Relaxed structures from a DFT study of a Si vacancy near the interface of SiO2 on the polar faces of 4H-SiC (model 3)

They can include metastable forms and reference structures, such as a clean host or a free molecule. Learned potentials proposed many of the starting structures, and made any amorphous part.

A periodic cell (C91H8O62Si118, net moment 2 μB), relaxed in HSE06:
279
Lattice="11.0972 0 0 -0.4268 11.089 0 -0.2774 0.1456 26.3739" pbc="T T T"
C 4.122 4.468 0.636
C 3.279 7.458 0.609
C 8.038 0.767 0.698
C 5.034 1.502 0.736
C 7.137 3.739 0.706
C 5.513 9.618 0.706
C 0.043 0.035 0.769
C 1.966 2.162 0.787
C 10.136 2.992 0.757
C 1.161 5.198 0.776
C 9.302 5.941 0.813
C 6.314 6.677 0.794
C 0.337 8.146 0.814
C 8.517 8.956 0.834
C 2.415 10.388 0.85
Si 9.776 1.244 1.302
Si 6.743 2.003 1.342
Si 3.725 2.729 1.282
Si 8.852 4.218 1.348
Si 5.849 4.948 1.342
Si 2.873 5.716 1.297
Si 5.014 7.91 1.327
Si 4.192 10.858 1.308
Si 0.732 3.477 1.371
Si -0.101 6.43 1.395
Si 8.034 7.178 1.367
Si 2.033 8.634 1.391
Si 10.235 9.424 1.424
Si 7.181 10.159 1.39
Si 1.632 0.519 1.643
C 9.735 1.256 3.224
C 6.739 1.991 3.231
C 3.742 2.738 3.215
C 8.857 4.21 3.24
C 5.867 4.937 3.238
C 2.897 5.705 3.208
C 8.024 7.189 3.246
C 5.013 7.904 3.222
C 4.175 10.859 3.221
C 0.752 3.481 3.26
C -0.093 6.431 3.278
C 2.045 8.639 3.275
C 10.184 9.404 3.297
C 7.171 10.137 3.26
C 1.623 0.519 3.429
Si 6.308 0.274 3.874
Si 3.352 1.022 3.907
Si 0.321 1.772 3.919
Si 8.441 2.486 3.871
Si 5.468 3.21 3.893
Si 2.467 3.978 3.857
Si 10.558 4.71 3.895
Si 7.583 5.45 3.859
Si 4.6 6.175 3.871
Si 1.618 6.917 3.89
Si 9.733 7.674 3.892
Si 6.728 8.402 3.857
Si 3.748 9.137 3.875
Si 8.886 10.63 3.885
Si 0.775 9.862 3.957
C 7.587 5.459 5.745
C 6.726 8.391 5.739
C 6.304 0.247 5.767
C 3.34 1.021 5.787
C 0.339 1.772 5.789
C 8.447 2.493 5.769
C 5.501 3.186 5.835
C 2.47 3.978 5.753
C 10.55 4.717 5.8
C 4.617 6.162 5.778
C 1.621 6.921 5.779
C 9.728 7.68 5.777
C 3.742 9.135 5.763
C 0.769 9.881 5.826
C 8.874 10.631 5.771
Si 1.619 0.536 6.409
Si 9.737 1.274 6.377
Si 3.753 2.75 6.391
Si 0.754 3.499 6.399
Si 8.824 4.225 6.41
Si 5.921 4.931 6.419
Si 2.904 5.693 6.395
Si -0.093 6.447 6.401
Si 8.017 7.184 6.37
Si 5.023 7.902 6.379
Si 2.043 8.643 6.417
Si 10.15 9.402 6.413
Si 7.16 10.104 6.358
Si 4.169 10.857 6.385
Si 6.805 1.901 6.516
C 9.731 1.29 8.237
C 8.022 7.223 8.246
C 7.141 10.117 8.23
C 1.599 0.553 8.297
C 3.691 2.78 8.256
C 0.707 3.526 8.28
C 8.682 4.27 8.322
C 6.033 4.914 8.33
C 2.921 5.702 8.278
C -0.087 6.469 8.283
C 5.01 7.916 8.259
C 2.026 8.655 8.301
C 10.145 9.425 8.297
C 4.129 10.847 8.254
Si 7.983 0.799 8.68
Si 4.907 1.5 8.85
Si 10.983 0.065 8.921
Si 1.999 2.291 8.923
Si 10.068 3.025 8.876
Si 4.212 4.463 8.906
Si 1.188 5.237 8.916
Si 9.289 6.003 8.886
Si 6.332 6.726 8.874
Si 3.308 7.429 8.924
Si 0.322 8.195 8.944
Si 8.444 8.93 8.909
Si 5.433 9.647 8.868
Si 2.435 10.386 8.914
C 7.258 4.185 8.965
C 7.168 3.86 10.47
C 7.959 0.826 10.591
C 4.96 1.556 10.719
C 10.132 3.022 10.739
C 6.314 6.761 10.737
C 5.423 9.673 10.744
C 10.962 0.09 10.822
C 2.023 2.309 10.82
C 4.137 4.504 10.783
C 1.169 5.263 10.809
C 9.318 6.03 10.757
C 3.29 7.448 10.828
C 8.444 8.94 10.812
C 2.437 10.423 10.801
C 0.328 8.234 10.859
Si 6.702 2.092 11.126
Si 8.871 4.292 11.26
Si 5.869 5.028 11.255
Si 7.134 10.188 11.315
Si 1.587 0.58 11.424
Si 9.63 1.324 11.361
Si 0.721 3.539 11.398
Si 8.017 7.196 11.426
Si 5.013 7.949 11.374
Si 4.154 10.915 11.365
Si 3.74 2.797 11.454
Si 2.864 5.72 11.471
Si -0.09 6.507 11.457
Si 2.04 8.716 11.484
Si 10.136 9.465 11.498
C 6.712 2.07 12.954
C 8.892 4.297 13.081
C 5.855 5.023 13.068
C 5.02 7.918 13.243
C 7.131 10.165 13.194
C 4.185 10.923 13.245
C 1.591 0.62 13.303
C 9.584 1.336 13.29
C 0.692 3.551 13.273
C 8.018 7.147 13.346
C 3.785 2.81 13.428
C 2.86 5.705 13.43
C -0.069 6.523 13.372
C 2.074 8.755 13.414
C 10.142 9.496 13.454
Si 6.326 0.404 13.684
Si 0.214 1.826 13.802
Si 8.263 2.693 13.779
Si 5.642 3.334 13.816
Si 7.524 5.297 13.841
Si 4.635 6.17 13.834
Si 6.733 8.405 13.799
Si 3.349 1.053 13.897
Si 10.496 4.796 13.862
Si 3.849 9.2 13.936
Si 8.761 10.703 13.949
Si 2.375 3.939 14.022
Si 1.645 7.03 14.027
Si 9.705 7.721 13.997
Si 0.793 10.025 14.047
C 7.147 3.74 15.036
O 6.476 0.667 15.295
O 0.052 1.888 15.413
O 4.895 5.96 15.44
O 6.709 8.33 15.423
O 3.408 0.858 15.518
O 10.182 4.867 15.493
H 9.688 7.696 15.479
O 2.024 3.645 15.647
O 4.215 9.177 15.565
O 8.44 10.727 15.581
O 1.76 7.236 15.663
O 0.997 10.268 15.692
H 7.147 3.711 16.119
Si 5.546 8.796 16.446
Si 7.094 11.174 16.386
Si 0.977 2.661 16.481
Si 2.38 0.189 16.571
Si 4.739 6.081 17.036
Si 10.508 4.91 17.077
Si 1.871 6.776 17.21
O 6.261 10.035 17.204
O 1.671 1.465 17.298
O 7.899 1.244 17.427
O 3.202 5.916 17.442
O -0.031 3.443 17.472
O 0.614 5.864 17.472
O 5.24 7.572 17.456
O 5.525 4.897 17.782
O 2.699 10.559 17.797
O 9.341 5.529 18.018
O 1.831 7.851 18.418
Si 7.609 1.678 18.934
O 7.047 3.191 18.994
Si 5.738 4.121 19.183
Si 9.632 6.29 19.447
O 10.525 7.658 19.434
Si 2.586 10.549 19.411
O 4.477 3.196 19.605
O 6.536 0.694 19.658
Si 0.928 8.225 19.723
O 9.003 1.582 19.755
O 1.173 9.835 19.836
O 3.84 9.633 19.898
O 3.074 0.957 20.043
O 8.181 6.71 20
O 6.002 5.23 20.325
O 10.403 5.193 20.369
O 5.878 7.877 20.509
Si 3.858 2.201 20.737
Si 6.781 6.567 20.781
Si 4.78 8.951 21.024
O 1.378 7.631 21.174
Si 6.287 0.616 21.269
Si 9.071 1.659 21.363
O 5.039 1.562 21.641
O 2.939 3.07 21.736
O 5.589 10.178 21.723
O 9.474 3.144 21.792
Si 10.366 4.479 21.816
O 10.115 0.614 22.004
O 7.611 1.243 21.954
O 3.818 8.158 22.04
O 2.82 5.712 22.1
Si 2.488 7.286 22.303
O 0.716 4.164 22.427
O 7.12 6.384 22.357
Si 2.315 4.265 22.62
O 9.619 5.491 22.807
O 8.783 9.605 23.292
Si 8.239 5.973 23.437
Si 9.51 11.043 23.461
O 2.047 7.587 23.869
O -0.118 11.053 24.133
O 2.71 4.182 24.205
O 8.673 7.248 24.309
Si 8.085 8.716 24.448
O 9.019 0.795 24.477
O 7.711 4.918 24.511
O 6.478 8.616 24.552
O 7.168 2.418 24.694
O 5.261 4.068 24.652
O 3.985 9.077 24.715
O 5.954 11.092 24.708
O 4.088 6.37 24.79
Si 3.911 4.788 25.135
Si 3.187 7.702 25.072
Si 7.595 0.973 25.219
Si 6.749 3.854 25.227
Si 5.401 9.653 25.226
Si 0.832 0.388 25.591
O 1.385 1.954 25.756
O 8.566 9.388 25.826
O 1.748 10.537 25.816
H 4.76 1.638 26.012
H 9.896 3.162 26.034
H 0.834 5.336 26.052
H 9.059 6.101 26.098
H 6.051 6.811 26.074
H 0.057 8.297 26.091

A periodic cell (C91H8O62Si118, charge -1, net moment 3 μB), relaxed in HSE06:
279
Lattice="11.0972 0 0 -0.4268 11.089 0 -0.2774 0.1456 26.3739" pbc="T T T"
C 4.111 4.494 0.613
C 3.266 7.484 0.594
C 8.025 0.789 0.682
C 5.021 1.526 0.71
C 10.122 3.013 0.741
C 7.126 3.765 0.686
C 5.502 9.645 0.687
C 0.03 0.055 0.758
C 1.949 2.183 0.757
C 1.145 5.221 0.754
C 9.288 5.968 0.799
C 6.304 6.71 0.769
C 0.326 8.173 0.801
C 8.506 8.98 0.823
C 2.404 10.412 0.838
Si 9.764 1.266 1.292
Si 6.729 2.028 1.324
Si 3.706 2.75 1.252
Si 8.841 4.244 1.336
Si 5.84 4.982 1.317
Si 2.856 5.74 1.277
Si 5.004 7.941 1.313
Si 4.178 10.885 1.294
Si 0.719 3.497 1.353
Si -0.113 6.456 1.381
Si 8.021 7.204 1.362
Si 2.022 8.659 1.385
Si 10.223 9.446 1.422
Si 7.17 10.182 1.379
Si 1.619 0.544 1.633
C 9.723 1.275 3.207
C 6.721 2.021 3.205
C 3.716 2.761 3.171
C 0.741 3.497 3.237
C 8.847 4.236 3.221
C 5.851 4.979 3.199
C 2.877 5.73 3.181
C 8.009 7.215 3.239
C 5.002 7.941 3.201
C 7.161 10.161 3.244
C 4.161 10.887 3.201
C -0.104 6.459 3.257
C 2.034 8.665 3.265
C 10.171 9.425 3.292
C 1.608 0.542 3.419
Si 5.431 3.256 3.832
Si 2.452 4.001 3.839
Si 4.576 6.215 3.84
Si 6.295 0.296 3.855
Si 3.34 1.048 3.895
Si 0.305 1.793 3.917
Si 8.432 2.51 3.85
Si 10.558 4.735 3.872
Si 7.569 5.473 3.851
Si 1.604 6.943 3.88
Si 9.719 7.694 3.89
Si 6.716 8.431 3.858
Si 3.737 9.168 3.87
Si 8.873 10.652 3.883
Si 0.762 9.885 3.955
C 6.297 0.291 5.736
C 8.432 2.51 5.738
C 5.439 3.255 5.721
C 2.458 3.999 5.734
C 7.572 5.473 5.737
C 4.581 6.216 5.724
C 6.717 8.426 5.744
C 3.326 1.045 5.774
C 0.316 1.786 5.79
C 10.566 4.738 5.753
C 1.606 6.95 5.765
C 9.715 7.694 5.772
C 3.736 9.173 5.758
C 0.757 9.899 5.821
C 8.865 10.646 5.767
Si 1.608 0.553 6.41
Si 9.707 1.286 6.391
Si 6.723 2.034 6.37
Si 3.741 2.775 6.376
Si 0.751 3.515 6.394
Si 8.843 4.237 6.383
Si 5.87 4.973 6.372
Si 2.886 5.72 6.382
Si -0.102 6.46 6.397
Si 8.002 7.195 6.375
Si 5.01 7.932 6.378
Si 2.039 8.667 6.415
Si 10.139 9.413 6.418
Si 7.151 10.149 6.378
Si 4.171 10.895 6.39
C 6.683 1.867 8.196
C 3.729 2.77 8.248
C 9.011 4.285 8.21
C 5.75 5.087 8.202
C 8.014 7.203 8.249
C 1.604 0.551 8.299
C 9.72 1.273 8.258
C 0.769 3.505 8.277
C 2.866 5.724 8.267
C -0.091 6.486 8.28
C 5.007 7.946 8.26
C 2.033 8.674 8.299
C 10.146 9.418 8.303
C 7.163 10.128 8.259
C 4.149 10.889 8.265
Si 10.988 0.056 8.928
Si 8.014 0.785 8.863
Si 5.001 1.544 8.872
Si 2.044 2.281 8.916
Si 10.138 2.995 8.879
Si 4.152 4.482 8.889
Si 1.169 5.238 8.908
Si 9.29 5.976 8.883
Si 6.314 6.707 8.868
Si 3.307 7.435 8.917
Si 0.331 8.195 8.943
Si 8.443 8.908 8.917
Si 5.443 9.665 8.879
Si 2.456 10.398 8.914
C 8.01 0.761 10.727
C 4.985 1.533 10.748
C 10.157 2.986 10.75
C 6.317 6.728 10.738
C -0.113 0.064 10.837
C 2.046 2.288 10.823
C 7.165 3.758 10.75
C 4.134 4.49 10.774
C 1.171 5.243 10.808
C 9.322 5.993 10.76
C 3.297 7.434 10.827
C 8.457 8.904 10.829
C 5.441 9.655 10.764
C 2.454 10.405 10.807
C 0.338 8.212 10.861
Si 6.726 2.034 11.22
Si 5.881 4.981 11.247
Si 8.872 4.245 11.256
Si 1.606 0.561 11.429
Si 9.665 1.294 11.416
Si 0.738 3.515 11.4
Si 8.023 7.157 11.423
Si 5.025 7.922 11.376
Si 7.156 10.14 11.373
Si 4.171 10.896 11.379
Si 3.763 2.781 11.456
Si 2.87 5.702 11.462
Si -0.09 6.48 11.452
Si 2.05 8.698 11.483
Si 10.149 9.438 11.505
C 6.716 1.999 13.051
C 8.915 4.262 13.099
C 5.853 4.996 13.084
C 7.142 10.113 13.249
C 1.607 0.596 13.314
C 9.611 1.307 13.342
C 0.712 3.525 13.283
C 8.028 7.11 13.349
C 5.028 7.888 13.252
C 4.192 10.888 13.265
C 3.797 2.788 13.437
C 2.864 5.683 13.425
C -0.06 6.496 13.374
C 2.083 8.729 13.422
C 10.156 9.466 13.468
Si 6.329 0.344 13.744
Si 0.238 1.803 13.825
Si 8.279 2.665 13.816
Si 5.655 3.308 13.845
Si 7.536 5.264 13.837
Si 4.637 6.141 13.835
Si 6.743 8.355 13.822
Si 3.364 1.032 13.902
Si 10.511 4.767 13.865
Si 3.859 9.167 13.947
Si 2.392 3.92 14.022
Si 1.65 7.002 14.021
Si 9.713 7.688 13.998
Si 8.778 10.668 13.979
Si 0.807 10.001 14.053
C 7.162 3.735 15.063
O 6.455 0.565 15.365
O 0.094 1.873 15.44
O 6.713 8.255 15.449
O 3.422 0.851 15.529
O 10.217 4.843 15.505
O 4.855 5.94 15.453
H 9.695 7.659 15.481
O 4.232 9.142 15.582
O 8.461 10.681 15.618
O 2.053 3.644 15.66
O 1.767 7.203 15.665
O 1.013 10.254 15.703
H 7.166 3.729 16.148
Si 7.11 11.102 16.424
Si 1.017 2.658 16.497
Si 5.557 8.743 16.465
Si 2.394 0.18 16.575
Si 4.715 6.049 17.043
Si 10.523 4.892 17.084
Si 1.867 6.764 17.214
O 1.704 1.459 17.321
O 6.301 9.951 17.253
O 7.909 1.189 17.452
O 0.011 3.439 17.495
O 0.595 5.88 17.502
O 3.184 5.888 17.476
O 5.226 7.529 17.482
O 5.505 4.858 17.778
O 2.713 10.547 17.803
O 9.338 5.495 18.021
O 1.833 7.854 18.413
Si 7.605 1.657 18.941
O 7.039 3.168 18.989
Si 5.732 4.1 19.18
Si 9.634 6.276 19.436
O 10.521 7.65 19.429
Si 2.584 10.539 19.412
O 4.477 3.177 19.621
O 6.531 0.681 19.675
Si 0.924 8.22 19.712
O 8.995 1.587 19.77
O 1.166 9.831 19.832
O 3.836 9.626 19.91
O 8.184 6.698 19.989
O 3.067 0.944 20.056
O 6.003 5.217 20.313
O 10.408 5.186 20.368
O 5.88 7.868 20.505
Si 3.851 2.186 20.749
Si 6.783 6.555 20.767
Si 4.781 8.938 21.026
O 1.374 7.631 21.166
Si 6.281 0.604 21.283
Si 9.057 1.672 21.375
O 5.028 1.543 21.658
O 2.933 3.061 21.744
O 5.59 10.162 21.732
O 9.445 3.163 21.805
Si 10.36 4.484 21.818
O 10.113 0.635 22.008
O 7.602 1.242 21.965
O 3.821 8.138 22.037
O 2.799 5.707 22.094
O 7.121 6.373 22.343
Si 2.479 7.284 22.298
O 0.706 4.146 22.428
Si 2.306 4.26 22.62
O 9.634 5.519 22.8
O 8.759 9.625 23.28
Si 8.244 5.983 23.426
Si 9.496 11.056 23.46
O 2.031 7.604 23.857
O -0.133 11.049 24.128
O 2.707 4.189 24.201
O 8.657 7.268 24.291
Si 8.065 8.733 24.438
O 9.009 0.821 24.469
O 7.732 4.916 24.493
O 6.46 8.63 24.536
O 5.264 4.114 24.625
O 7.141 2.431 24.676
O 3.971 9.101 24.696
O 5.95 11.106 24.685
O 4.07 6.396 24.768
Si 3.907 4.815 25.123
Si 3.172 7.727 25.063
Si 7.582 0.993 25.209
Si 6.745 3.874 25.212
Si 5.387 9.675 25.213
Si 0.816 0.4 25.584
O 1.359 1.969 25.729
O 8.551 9.406 25.811
O 1.736 10.557 25.804
H 4.75 1.655 25.987
H 9.879 3.181 26.018
H 0.812 5.358 26.03
H 6.047 6.856 26.049
H 9.042 6.131 26.085
H 0.047 8.332 26.079

A periodic cell (C91H8O62Si118, charge -1, net moment 1 μB), relaxed in HSE06:
279
Lattice="11.0972 0 0 -0.4268 11.089 0 -0.2774 0.1456 26.3739" pbc="T T T"
C 4.112 4.494 0.614
C 3.268 7.484 0.594
C 8.027 0.789 0.683
C 5.023 1.526 0.711
C 10.123 3.013 0.742
C 7.128 3.765 0.687
C 5.503 9.645 0.688
C 0.031 0.055 0.759
C 1.951 2.183 0.757
C 1.147 5.22 0.754
C 9.29 5.968 0.801
C 6.306 6.71 0.77
C 0.328 8.174 0.801
C 8.508 8.98 0.824
C 2.406 10.412 0.839
Si 9.766 1.266 1.294
Si 6.73 2.027 1.326
Si 3.708 2.75 1.253
Si 8.842 4.243 1.337
Si 5.841 4.982 1.318
Si 2.858 5.739 1.278
Si 5.006 7.94 1.314
Si 4.18 10.885 1.296
Si 0.721 3.497 1.352
Si -0.111 6.456 1.38
Si 8.023 7.204 1.363
Si 2.024 8.659 1.385
Si 10.224 9.446 1.423
Si 7.171 10.182 1.381
Si 1.621 0.544 1.634
C 9.724 1.275 3.209
C 6.723 2.021 3.206
C 3.718 2.76 3.172
C 0.743 3.497 3.236
C 8.849 4.236 3.224
C 5.853 4.979 3.2
C 2.88 5.73 3.181
C 8.011 7.214 3.24
C 5.004 7.941 3.203
C 7.162 10.161 3.245
C 4.163 10.887 3.202
C -0.102 6.46 3.256
C 2.036 8.666 3.265
C 10.173 9.425 3.292
C 1.61 0.542 3.419
Si 5.433 3.255 3.835
Si 2.455 4.001 3.839
Si 4.579 6.215 3.842
Si 6.296 0.297 3.858
Si 3.341 1.048 3.896
Si 0.306 1.793 3.918
Si 8.432 2.508 3.852
Si 10.562 4.736 3.868
Si 7.569 5.473 3.852
Si 1.607 6.943 3.88
Si 9.721 7.694 3.89
Si 6.718 8.431 3.86
Si 3.74 9.168 3.871
Si 8.874 10.652 3.885
Si 0.764 9.884 3.955
C 6.299 0.293 5.738
C 8.432 2.511 5.742
C 5.44 3.254 5.722
C 2.461 3.999 5.734
C 7.573 5.472 5.74
C 4.585 6.215 5.726
C 6.719 8.426 5.746
C 3.327 1.044 5.775
C 0.318 1.787 5.79
C 10.574 4.74 5.751
C 1.61 6.95 5.764
C 9.717 7.694 5.773
C 3.738 9.173 5.758
C 0.759 9.899 5.822
C 8.866 10.647 5.769
Si 1.61 0.553 6.411
Si 9.708 1.286 6.393
Si 6.72 2.035 6.385
Si 3.743 2.774 6.378
Si 0.757 3.514 6.392
Si 8.851 4.239 6.363
Si 5.87 4.969 6.381
Si 2.889 5.72 6.384
Si -0.097 6.464 6.396
Si 8.004 7.195 6.376
Si 5.012 7.931 6.38
Si 2.042 8.668 6.416
Si 10.14 9.414 6.419
Si 7.151 10.15 6.38
Si 4.173 10.895 6.393
C 6.683 1.889 8.21
C 3.73 2.768 8.249
C 9.075 4.306 8.19
C 5.759 5.073 8.211
C 1.604 0.55 8.3
C 9.719 1.274 8.26
C 0.777 3.506 8.276
C 2.868 5.723 8.268
C -0.082 6.49 8.28
C 8.015 7.202 8.251
C 5.01 7.943 8.262
C 2.036 8.674 8.299
C 10.146 9.418 8.304
C 7.163 10.13 8.261
C 4.148 10.887 8.267
Si 10.988 0.055 8.93
Si 8.004 0.794 8.864
Si 5.01 1.545 8.87
Si 2.051 2.279 8.918
Si 10.159 2.985 8.883
Si 4.158 4.481 8.887
Si 1.175 5.239 8.91
Si 9.303 5.998 8.888
Si 6.313 6.698 8.87
Si 3.31 7.433 8.918
Si 0.336 8.2 8.944
Si 8.441 8.911 8.919
Si 5.443 9.665 8.88
Si 2.458 10.398 8.915
C 8.009 0.761 10.729
C 4.985 1.531 10.749
C 7.165 3.757 10.745
C 6.318 6.726 10.74
C -0.113 0.064 10.839
C 2.047 2.287 10.825
C 10.158 2.985 10.751
C 4.134 4.489 10.775
C 1.173 5.243 10.809
C 9.324 5.994 10.761
C 3.298 7.433 10.828
C 8.457 8.903 10.83
C 5.442 9.654 10.765
C 2.454 10.404 10.809
C 0.339 8.212 10.863
Si 6.725 2.035 11.218
Si 5.882 4.977 11.246
Si 8.872 4.245 11.256
Si 1.607 0.56 11.43
Si 9.664 1.292 11.417
Si 0.74 3.515 11.402
Si 8.021 7.157 11.425
Si 5.026 7.921 11.377
Si 7.156 10.14 11.374
Si 4.172 10.896 11.38
Si 3.765 2.78 11.457
Si 2.872 5.7 11.464
Si -0.087 6.481 11.455
Si 2.052 8.697 11.485
Si 10.149 9.438 11.506
C 6.717 1.998 13.051
C 8.914 4.261 13.098
C 5.854 4.994 13.084
C 1.608 0.595 13.315
C 9.611 1.306 13.343
C 0.712 3.524 13.284
C 8.029 7.11 13.35
C 5.029 7.886 13.254
C 7.142 10.112 13.251
C 4.192 10.887 13.267
C 3.797 2.787 13.439
C 2.864 5.682 13.428
C -0.06 6.495 13.375
C 2.084 8.728 13.425
C 10.156 9.466 13.47
Si 6.329 0.344 13.745
Si 0.239 1.802 13.826
Si 8.278 2.664 13.817
Si 5.656 3.307 13.845
Si 7.535 5.263 13.838
Si 4.638 6.14 13.836
Si 6.743 8.354 13.823
Si 3.365 1.031 13.904
Si 10.512 4.766 13.866
Si 3.86 9.166 13.949
Si 2.393 3.919 14.024
Si 1.651 7.001 14.024
Si 9.713 7.687 13.999
Si 8.778 10.668 13.981
Si 0.808 10 14.055
C 7.163 3.734 15.064
O 6.455 0.565 15.366
O 0.095 1.871 15.441
O 3.422 0.85 15.531
O 10.218 4.843 15.506
O 4.856 5.939 15.454
H 9.696 7.659 15.482
O 6.715 8.255 15.451
O 4.233 9.14 15.585
O 8.461 10.682 15.62
O 2.052 3.643 15.663
O 1.764 7.2 15.668
O 1.013 10.252 15.705
H 7.167 3.727 16.148
Si 7.11 11.102 16.425
Si 1.016 2.656 16.498
Si 5.559 8.742 16.467
Si 2.394 0.179 16.577
Si 4.717 6.048 17.045
Si 10.523 4.891 17.086
Si 1.867 6.762 17.217
O 1.704 1.458 17.323
O 6.302 9.951 17.255
O 7.908 1.19 17.454
O 0.008 3.437 17.496
O 0.599 5.873 17.508
O 3.186 5.89 17.479
O 5.23 7.528 17.484
O 5.505 4.856 17.78
O 2.714 10.546 17.806
O 9.339 5.496 18.022
O 1.831 7.854 18.414
Si 7.605 1.656 18.943
O 7.04 3.168 18.993
Si 5.733 4.099 19.182
Si 9.635 6.276 19.437
O 10.521 7.65 19.431
Si 2.584 10.539 19.414
O 4.477 3.176 19.623
O 6.53 0.68 19.677
Si 0.924 8.22 19.714
O 8.996 1.586 19.771
O 1.167 9.831 19.835
O 3.836 9.625 19.912
O 8.184 6.697 19.991
O 3.068 0.944 20.059
O 6.003 5.218 20.314
O 10.409 5.186 20.368
O 5.882 7.869 20.506
Si 3.852 2.185 20.752
Si 6.783 6.555 20.768
Si 4.782 8.938 21.027
O 1.374 7.63 21.167
Si 6.282 0.603 21.286
Si 9.058 1.671 21.376
O 5.029 1.542 21.661
O 2.934 3.06 21.746
O 5.59 10.162 21.735
O 9.446 3.162 21.805
Si 10.361 4.483 21.819
O 10.114 0.634 22.009
O 7.603 1.241 21.967
O 3.822 8.136 22.038
O 2.8 5.706 22.095
O 7.122 6.372 22.344
Si 2.48 7.284 22.299
O 0.707 4.146 22.43
Si 2.306 4.259 22.622
O 9.635 5.518 22.801
O 8.761 9.625 23.28
Si 8.245 5.982 23.427
Si 9.498 11.055 23.461
O 2.032 7.603 23.858
O -0.131 11.049 24.129
O 2.709 4.188 24.202
O 8.659 7.267 24.292
Si 8.066 8.732 24.438
O 9.011 0.82 24.47
O 7.733 4.916 24.494
O 6.461 8.63 24.535
O 5.266 4.114 24.626
O 7.144 2.431 24.677
O 3.972 9.101 24.696
O 5.951 11.106 24.686
O 4.072 6.395 24.768
Si 3.909 4.815 25.124
Si 3.174 7.727 25.063
Si 7.584 0.993 25.21
Si 6.746 3.873 25.213
Si 5.388 9.674 25.214
Si 0.817 0.4 25.585
O 1.361 1.969 25.729
O 8.551 9.405 25.812
O 1.738 10.557 25.804
H 4.752 1.655 25.987
H 9.879 3.181 26.019
H 0.814 5.358 26.03
H 9.042 6.13 26.086
H 6.049 6.856 26.05
H 0.049 8.333 26.079
